Compound & Space group & Method & ω$_p$ [eV] & v$_F$,rms [×10⁵ m/s] & Product of resistivity and mean free path [×10⁻¹⁶ Ω m²] & Minimum plasma frequency [eV] & Largest principal value of ω$_p$ [eV] & ρ × λ (best axis) [×10⁻¹⁶ Ω m²] \\
\hline
BaMgRhSi & P4/nmm & DFT (r2SCAN) & 3.75 & 6.64 & 26.4 & 1.27 & 4.51 & 18.8 \\
CaCu2Ga & R-3m & DFT (r2SCAN) & 6.35 & 8.90 & 11.5 & 3.53 & 7.36 & 8.89 \\
Ca$_5$AgAu$_4$ & P4/mmm & DFT (r2SCAN) & 6.27 & 7.25 & 10.1 & 6.20 & 6.40 & 10.1 \\
Ti4InGaN2 & P-6m2 & DFT (r2SCAN) & 3.25 & 3.48 & 18.3 & 2.47 & 3.58 & 16.4 \\